DFT results

4H-carborundum, defect pair of vanadium on the Si site and P on the C site, 4H polytype, charge 0, spin 1, on the quasi-cubic site of C and the quasi-cubic site of Si, about C3v symmetry, nucleus: V with 4 C at 1.99 to 2.47 Å and 1 P at 2.28 Å, part of the defect and with the most spin by hybrid DFT (HSE06) (remark: transition-metal guests' couplings missed their lab check; the orbital term is left out, and may be large) → principal ⁵¹V hyperfine value (smallest in size) 4.44 MHz, principal ⁵¹V hyperfine value (middle in size) -119 MHz, principal ⁵¹V hyperfine value (largest in size) -119 MHz, core-polarization part of the isotropic ⁵¹V hyperfine coupling -216 MHz
monoclinic HfO2 (P21/c), vanadium (V, which isn't a vacancy) on Hf's site, charge 0, spin 1/2, about C1 symmetry, nucleus: V with 7 O at 1.84 to 2.34 Å, part of the defect and with the most spin by hybrid DFT (HSE06) (remark: transition-metal guests' couplings missed their lab check; the orbital term is left out, and may be large) → principal ⁵¹V hyperfine value (smallest in size) 68.4 MHz, principal ⁵¹V hyperfine value (middle in size) -147 MHz, principal ⁵¹V hyperfine value (largest in size) -313 MHz, core-polarization part of the isotropic ⁵¹V hyperfine coupling -260 MHz